Simulation summary

When the reaction RuCpEt(CO)2 → C9H9O2Ru* + H* (by C-H scission; RuCpEt(CO)2 = dicarbonyl(cyclopentadienyl)(ethyl)ruthenium) on bare Pt(111) slab (1.07 nm² cell, gas at 10 Pa) is calculated with transition-state theory on r²SCAN+rVV10 (remark: this method missed its lab check on sticking probabilities; its electronic state is in doubt; with estimated vibrations), the Arrhenius activation energy of the reaction from the adsorbed state (250 °C) is 0.46 eV, the log10 of the prefactor of the reaction from the adsorbed state in s⁻¹ (250 °C) is 12.5, the log10 of the rate constant of the reaction from the adsorbed state in s⁻¹ (250 °C) is 8.0, the log10 of the reverse rate constant in s⁻¹ (250 °C) is 7.3 and the log10 of the reaction probability per collision (250 °C) is 0.0.
When AlN (wurtzite), Sc content 25% of cation sites ((0001) film at -3% biaxial strain, one quasi-random Al36Sc12N48 cell) is calculated with r2SCAN meta-GGA (remark: the same calculation in r2SCAN+rVV10 missed its lab check), the electromechanical coupling kt² is 5.3 %.
We ran detailed balance with unit sticking on rev-vdW-DF2 on SiBr3I adsorbed on Si-terminated Mo3Si(110) (remark: this method missed its lab check on binding energies) and found that its log10 of the desorption rate constant in s⁻¹ (200 °C) is 8.1, its log10 of the desorption rate constant in s⁻¹ (300 °C) is 9.6 and its log10 of the desorption rate constant in s⁻¹ (400 °C) is 10.6.
We ran ωB97M-V//PBE0-D3(BJ) on the gas-phase reaction CoCl → Co + Cl (remark: unsure, as CCSD(T) disagrees) and found that its bond dissociation enthalpy at 298 K is 349.8 kJ/mol, its Gibbs energy of reaction at 298 K and 1 bar is 320 kJ/mol, its Gibbs energy of reaction at 500 K and 1 bar is 299 kJ/mol and its Gibbs energy of reaction at 700 K and 1 bar is 278 kJ/mol.
When the gas-phase reaction [La(NHtBu)3]2 → 2 La(NHtBu)3 is calculated with a collision-limit estimate on ωB97M(2)//PBE0-D3(BJ) (remark: not checked against measurements), the log10 of an upper bound on the high-pressure rate constant in s⁻¹ (200 °C) is -4.6, the log10 of an upper bound on the high-pressure rate constant in s⁻¹ (300 °C) is -0.3 and the log10 of an upper bound on the high-pressure rate constant in s⁻¹ (400 °C) is 2.7.
We ran PBE0-D3(BJ)//ωB97X-D3(BJ) on the gas-phase dissociative electron attachment e⁻ + Mg(EtCp)2 → Mg(EtCp) + EtCp⁻ (remark: not checked against measurements) and found that its thermochemical threshold energy at 0 K is 1.68 eV.
We ran r²SCAN+rVV10 on one Kr atom in Al2O3 glass (at one cell's lowest site, centred 2.48 Å from the nearest atom of the undisturbed glass, closest contact Kr to O 2.71 Å, at rest) (remark: a learned potential made the glass) and found that its harmonic wavenumber of the guest with the glass held still (highest mode) is 160 cm-1, its harmonic wavenumber of the guest with the glass held still (2nd highest mode) is 120 cm-1 and its harmonic wavenumber of the guest with the glass held still (3rd highest mode) is 110 cm-1.
When 4H-SiC (P63mc) doped with nitrogen to 1.3×10²¹ cm⁻³ (2.78% of the carbon sites) (periodic array of neutral dopants, site beside 4 Si (hexagonal), at the undoped r2SCAN lattice, site symmetry 3m, no spin-orbit coupling) is calculated with LAK on r²SCAN geometries (remark: not checked against measurements; another form is close in energy, and other methods may prefer it), the shift on doping of the lowest level into which the conduction band edge splits is -0.067 eV, the spectral weight of the lowest level into which the conduction band edge splits is 90 %, the shift on doping of the second-lowest level into which the conduction band edge splits is 0.033 eV and the spectral weight of the second-lowest level into which the conduction band edge splits is 9 %.